Computed values

Q: What does r²SCAN+rVV10 give for the etch step F(g) → F (on its neighbour Ge), with none of the surface's bonds parted (the first reaction of F• near the Ge-Ge back bond of (*Ge)2GeBr2; once the site has reacted with 1 Br2) on Ge(100)-(2×1), with one Br on each dimer atom (1.28 nm² cell) (remark: includes the strain of a crowded layer; one ligand starts as a bridge to another atom; the etchant has already bound at the start; the saddle may be that of another motion)?
A: The ΔE_ZPE for the forward barrier, taken from the beginning of the path is -0.03 eV and the zero-point energy correction to the transition-state energy, relative to the separated reactants is 0.02 eV.